Computed values

According to DFT (PBEsol), silicon carbide (I4̄m2, tetragonal) (under +1% of biaxial strain in the (001) plane) has a lattice constant a of 3.113 Å and a lattice constant c of 4.337 Å.

According to r2SCAN meta-GGA, TiTa₇Al₂C₆ (P3m1, trigonal) has a lattice constant a of 3.121 Å and a lattice constant c of 24.13 Å.